Computed values

Q: What does r2SCAN give for ordered Mg0.6Hg0.4Se (space group #160)?
A: The volume per atom is 27.6 Å^3/atom.